First-principles data

An In atom (bonded to 6 O; 3.39 Å from the defect) at an O vacancy holding two H (charge 0; as two H on metals; the missing O was bonded to 3 In and 1 Ga; nearest metals In at 2.1 Å, Ga at 2.2 Å, In at 2.3 Å, In at 2.4 Å and In at 3.3 Å) in indium gallium oxide (amorphous, 3 In per 1 Ga) was studied in r²SCAN (remark: such values missed their lab check, which had only other elements; a learned potential made the glass), where its ¹¹⁵In NMR quadrupolar coupling parameter C_Q equals 117 MHz and its EFG asymmetry parameter η equals 0.71.